First-principles data

According to harmonic transition-state theory on r2SCAN+rVV10//rev-vdW-DF2, the reaction Rh(EtCp)(cod)* → Rh(cyclo[C(CHCH3)CHCHCHCH])(cod)* + H* on Rh(211) (cod: 1,5-cyclooctadiene) (remark: the same calculation in rev-vdW-DF2 missed its lab check on barriers; an adsorbate's ring lies on the surface, and has nearly left its metal; the slab's lower magnetic state isn't used) has a log10 of the forward rate coefficient in s⁻¹ at 200 °C of 9.0, a log10 of the forward rate coefficient in s⁻¹ at 300 °C of 9.6 and a log10 of the forward rate coefficient in s⁻¹ at 400 °C of 10.1. At the harmonic transition-state theory on optB88-vdW//rev-vdW-DF2 level, the elementary step AlCl4* → AlCl3* + Cl* on the Al/Cu-terminated θ-CuAl2(101) surface (remark: the same calculation in rev-vdW-DF2 missed its lab check on barriers) shows a log10 of the forward rate coefficient in s⁻¹ at 200 °C of 11.1, a log10 of the forward rate coefficient in s⁻¹ at 300 °C of 11.3, a log10 of the forward rate coefficient in s⁻¹ at 400 °C of 11.4 and a lg(k_rev/s⁻¹) at 300 °C, site-normalised, unit coverages of 6.7. At the harmonic transition-state theory on RPBE//rev-vdW-DF2 level, the elementary step CpH* → (Cp)* + H* over Ir(100) shows a log10 of the forward rate coefficient in s⁻¹ at 200 °C of 10.4, a log10 of the forward rate coefficient in s⁻¹ at 300 °C of 11.0, a log10 of the forward rate coefficient in s⁻¹ at 400 °C of 11.4, a lg(k_rev/s⁻¹) at 300 °C, site-normalised, unit coverages of 3.9 and a log10 of the reactive sticking probability at 300 °C of 0.0. According to harmonic transition-state theory on r2SCAN+rVV10//rev-vdW-DF2, the elementary step Al(N(CH3)2)Cl* → N(CH3)2* + AlCl* over RuAl(110) (Al/Ru-terminated) (remark: the same calculation in rev-vdW-DF2 missed its lab check on barriers; the slab's lower magnetic state isn't used) has a log10 of the forward rate coefficient in s⁻¹ at 200 °C of 7.8, a log10 of the forward rate coefficient in s⁻¹ at 300 °C of 8.6, a log10 of the forward rate coefficient in s⁻¹ at 400 °C of 9.1 and a lg(k_rev/s⁻¹) at 300 °C, site-normalised, unit coverages of 10.8. According to harmonic transition-state theory on rev-vdW-DF2, the reaction Ni(CH2CHCH2)(Cp)* → Ni(Cp)* + CH2CHCH2* on Al/Ni-terminated NiAl(110) precovered with 5.3 CH3 per nm² (0.94 nm² surface supercell) (remark: this method missed its lab check on clean surfaces' barriers; DFT didn't follow the whole path; may be too fast, as any rise to the separated fragments isn't counted) has a log10 of the forward rate coefficient in s⁻¹ at 200 °C of 1.2, a log10 of the forward rate coefficient in s⁻¹ at 300 °C of 3.2, a log10 of the forward rate coefficient in s⁻¹ at 400 °C of 4.7 and a log₁₀ of the reaction probability per gas-surface collision at 300 °C, without blocking by the layer of -8.3. According to harmonic transition-state theory on optB88-vdW//rev-vdW-DF2, the reaction MoCl4* → MoCl3* + Cl* on Si-terminated Mo3Si(110) precovered with 3.7 N(CH3)2 per nm² (1.35 nm² cell) (remark: the same calculation in rev-vdW-DF2 missed its lab check on clean surfaces' barriers; the layer rearranges into a higher form than its reference, and a lower one may exist; the search may have missed a lower arrangement of the layer; may be too fast, as any rise to the separated fragments isn't counted) has a log10 of the forward rate coefficient in s⁻¹ at 200 °C of 7.3, a log10 of the forward rate coefficient in s⁻¹ at 300 °C of 8.3, a log10 of the forward rate coefficient in s⁻¹ at 400 °C of 9.0 and a log₁₀ of the reaction probability per gas-surface collision at 300 °C, without blocking by the layer of 0.0. According to harmonic transition-state theory on RPBE//rev-vdW-DF2, the reaction SiH3Cl* → SiH2Cl* + H* on Si-terminated CoSi2(111) precovered with 3.4 (EtCp) per nm² (1.49 nm² cell) (remark: the layer has a lower arrangement that the search missed; DFT didn't follow the whole path; the reactant is unbound in this method, so this means little) has a log10 of the forward rate coefficient in s⁻¹ at 200 °C of -9.6, a log10 of the forward rate coefficient in s⁻¹ at 300 °C of -6.0 and a log10 of the forward rate coefficient in s⁻¹ at 400 °C of -3.5. At the harmonic transition-state theory on RPBE//rev-vdW-DF2 level, the reaction Al(CH3CH(CH2)CH3)2* + Ti(CH3)Cl3* → Al(CH3CH(CH2)CH3)2Cl* + Ti(CH3)Cl2* on Al-terminated Al3Ti(110) (remark: only an estimate, as no saddle converged) shows a log10 of the site-normalized forward rate constant in s⁻¹ at unit coverages, 200 °C of 5.2, a log10 of the site-normalized forward rate constant in s⁻¹ at unit coverages, 300 °C of 6.5, a log10 of the site-normalized forward rate constant in s⁻¹ at unit coverages, 400 °C of 7.4 and a lg(k_rev/s⁻¹) at 300 °C, site-normalised, unit coverages of 10.1. At the harmonic transition-state theory on r2SCAN+rVV10//rev-vdW-DF2 level, the reaction MoH2(EtCp)2* → MoH2(EtCp)* + (EtCp)* on Mo(110) (remark: the same calculation in rev-vdW-DF2 missed its lab check on barriers; an adsorbate's ring lies on the surface, and has nearly left its metal; it probably has a faster way to split) shows a log10 of the forward rate coefficient in s⁻¹ at 200 °C of 8.5, a log10 of the forward rate coefficient in s⁻¹ at 300 °C of 9.3 and a log10 of the forward rate coefficient in s⁻¹ at 400 °C of 9.8. According to harmonic transition-state theory on optB88-vdW//rev-vdW-DF2, the reaction Co(iPr-amd)2* → Co(CH3CH(CH2)NC(CH3)NCH(CH3)CH3)(iPr-amd)* + H* on Co/Si-terminated CoSi(100) precovered with 3.8 I per nm² (1.56 nm² cell, iPr-amd: N,N'-diisopropylacetamidinate) (remark: the same calculation in rev-vdW-DF2 missed its lab check on clean surfaces' barriers; the barrier may be too high, as the path starts above the reactants' lowest state; the search may have missed a lower arrangement of the layer; may be too fast, as any rise to the separated fragments isn't counted) has a log10 of the forward rate coefficient in s⁻¹ at 200 °C of 2.5, a log10 of the forward rate coefficient in s⁻¹ at 300 °C of 4.2 and a log10 of the forward rate coefficient in s⁻¹ at 400 °C of 5.3. According to harmonic transition-state theory on rev-vdW-DF2, the reaction N2H4* → 2 NH2* on Ru(10-15) precovered with 1.2 chd per nm² (1.69 nm² cell, chd: 1,3-cyclohexadiene) (remark: this method missed its lab check on clean surfaces' barriers) has a log10 of the forward rate coefficient in s⁻¹ at 200 °C of 11.7, a log10 of the forward rate coefficient in s⁻¹ at 300 °C of 11.9, a log10 of the forward rate coefficient in s⁻¹ at 400 °C of 12.2 and a lg(k_rev/s⁻¹) at 300 °C, site-normalised, unit coverages of -10.7. According to harmonic transition-state theory on RPBE//rev-vdW-DF2, the reaction chd* → cyclo[CH2CHCHCHCHCH]* + H* on Si/Ti-terminated C54-TiSi2(131) (axes a < b < c) (chd: 1,3-cyclohexadiene) has a log10 of the forward rate coefficient in s⁻¹ at 200 °C of 6.2, a log10 of the forward rate coefficient in s⁻¹ at 300 °C of 7.3, a log10 of the forward rate coefficient in s⁻¹ at 400 °C of 8.1, a lg(k_rev/s⁻¹) at 300 °C, site-normalised, unit coverages of 9.8 and a log10 of the reactive sticking probability at 300 °C of -7.1. According to harmonic transition-state theory on RPBE//rev-vdW-DF2, the reaction Ni(dmap)2* → Ni(CH3N(CH3)CH2C(CH3)O)(dmap)* + H* on Ni/Si-terminated NiSi(010) (axes b < a < c) (dmap: 1-dimethylamino-2-propoxide) (remark: a much lower path may exist; may include a sideways shift of the top layer, which this method favours) has a log10 of the forward rate coefficient in s⁻¹ at 200 °C of 0.8, a log10 of the forward rate coefficient in s⁻¹ at 300 °C of 3.0, a log10 of the forward rate coefficient in s⁻¹ at 400 °C of 4.6, a lg(k_rev/s⁻¹) at 300 °C, site-normalised, unit coverages of 1.1 and a log10 of the reactive sticking probability at 300 °C of -1.2. According to harmonic transition-state theory on optB88-vdW//rev-vdW-DF2, the HfH(NH)Cl* fragmentation step giving HfHCl* + NH* on a HfN(100) slab with an Hf/N mixed termination (remark: the same calculation in rev-vdW-DF2 missed its lab check on barriers) has a log10 of the forward rate coefficient in s⁻¹ at 200 °C of -11.3, a log10 of the forward rate coefficient in s⁻¹ at 300 °C of -7.0, a log10 of the forward rate coefficient in s⁻¹ at 400 °C of -4.0 and a lg(k_rev/s⁻¹) at 300 °C, site-normalised, unit coverages of 7.9. According to harmonic transition-state theory on RPBE//rev-vdW-DF2, AlH(CH3)2* → Al(CH3)2* + H* on Al-precovered Al/Rh-terminated RhAl(110) (15.8 Al/nm²) (1.01 nm² surface supercell) (remark: the surface itself rearranges) has a log10 of the forward rate coefficient in s⁻¹ at 200 °C of 10.3, a log10 of the forward rate coefficient in s⁻¹ at 300 °C of 10.9, a log10 of the forward rate coefficient in s⁻¹ at 400 °C of 11.2, a lg(k_rev/s⁻¹) at 300 °C, site-normalised, unit coverages of 12.5 and a log10 of the reactive sticking probability at 300 °C of -0.2. At the harmonic transition-state theory on optB88-vdW//rev-vdW-DF2 level, the reaction Al(EtCp)Cl2* → Al(EtCp)Cl* + Cl* on Al-terminated Ni2Al3(10-11) (remark: the same calculation in rev-vdW-DF2 missed its lab check on barriers) shows a log10 of the forward rate coefficient in s⁻¹ at 200 °C of 9.3, a log10 of the forward rate coefficient in s⁻¹ at 300 °C of 9.7, a log10 of the forward rate coefficient in s⁻¹ at 400 °C of 10.0, a lg(k_rev/s⁻¹) at 300 °C, site-normalised, unit coverages of 9.5 and a log10 of the reactive sticking probability at 300 °C of 0.0.